First-principles data

ZrO2:Tb (6.25 cat%) in the monoclinic P21/c phase with compensating V_O on 1.56% of sites, fully relaxed, single Zr30Tb2O63 SQS by HSE06 -> mean static permittivity (at fixed strain) 19.1, lowest principal static permittivity (at fixed strain) 16.5, middle principal static permittivity (at fixed strain) 19.5, highest principal static permittivity (at fixed strain) 21.2
ZrO2:Cr (6.25 cat%) in the monoclinic P21/c phase with compensating V_O on 1.56% of sites, fully relaxed, single Zr30Cr2O63 SQS by r²SCAN -> mean static permittivity (at fixed strain) 19.7, lowest principal static permittivity (at fixed strain) 16.6, middle principal static permittivity (at fixed strain) 20.3, highest principal static permittivity (at fixed strain) 22.2
tetragonal (P42/nmc) Hf0.5Zr0.5O2 with Al on 12.5% of the cation sites, Ti on 6.25% of the cation sites and compensating vacancies on 3.12% of the O sites, stress-free, one quasi-random Hf13Zr13Al4Ti2O62 cell by PBEsol (remark: the same calculation in r2SCAN+rVV10 missed its lab check; the tetragonal cell is distorted, and is tetragonal only on average) -> mean static permittivity (at fixed strain) 43.8, lowest principal static permittivity (at fixed strain) 20.6, middle principal static permittivity (at fixed strain) 40.7, highest principal static permittivity (at fixed strain) 70.1
perovskite SrTiO3 with 1 Sc for Ti and 1 Nb for Ti in 8 formula units, lowest arrangement found, stress-free, space group P1, pseudocubic axes a ≤ b ≤ c, single domain at 0 K and fixed strain by r2SCAN+rVV10 with PBEsol's Born charges and ε∞ (remark: this method missed its lab check; a very soft mode makes the permittivity uncertain along one axis; functionals disagree over twofold along one direction; functionals give different space groups; the cell is polar, so this may be a frozen ferroelectric's response; omits the quantum motion that keeps real SrTiO3 non-polar) -> mean static permittivity 187, static permittivity along a 79.2, static permittivity along b 249, static permittivity along c 232